DFT results

Fd-3m ZnGa2O4(110) on Pnma CaZrO3(001) / r²SCAN+rVV10 with HSE06 band edges / valence offset (film less substrate) -0.11 eV / conduction offset (film less substrate) -1.32 eV
YPt3 on ZnO(10-10) / r2SCAN / interface energy -0.06 J/m²
tetragonal AgGaS2(110) on top of tetragonal AgAlS2(110), lattice match 3 / r²SCAN+rVV10 with HSE06 band edges (remark: this method missed its lab check) / valence offset (film less substrate) 0.32 eV / conduction offset (film less substrate) -0.60 eV
interface between Pt3Hf and amorphous SiO2 / r2SCAN (remark: a learned potential made the glass) / effective work function 4.681 eV / work function of the parted electrode 4.776 eV / unrelaxed work of separation 0.748 J/m²